- C (carbon), sheet, +4.8% uniaxial strain in its plane, at right angles to a shortest lattice vector, other dimensions held: GGA-PBE E_strain 58.41 meV per atom, in-plane uniaxial stress (+ tensile, − compressive) 14.93 N/m
- trigonal GeSi14C (P3m1): r²SCAN electronic DOS in a window of about ±0.4 eV centered on the Fermi energy 0.056 states/eV per atom